Calculated properties

## FeGe2Ti in Pbam, No. 55
r²SCAN results
DOS(EF): 0.50 per eV per atom

## Ba5BiGa5 in P-6m2, No. 187
r²SCAN results
mean atomic volume: 31.4 Å^3/atom

## Cu3F7Na in C2/c, No. 15
r²SCAN results
C46: -1.6 GPa

## Hf3NbRh2 in P4/mmm
r²SCAN results
color coordinate L*: 79
CIELAB red-green coordinate a*: 3
b*: 11
C* (CIELAB color): 11